Crystal & Symmetry & Case & Functional & Result \\
\hline
ordered Mg$_{0.75}$Cd$_{0.25}$O & Pmmm & +0.75% uniaxial strain along [100] & DFT-r2SCAN & longest Mg bond length in the first coordination shell 2.233 Å; avg. transverse strain ε$_T$ -0.163 % \\
ordered Mg$_{0.75}$Zn$_{0.25}$O & Cmmm & +1.2% biaxial strain in the (001) plane & DFT-r2SCAN & longest Mg bond length in the first coordination shell 2.133 Å; lattice strain perpendicular to the (001) planes -0.613 % \\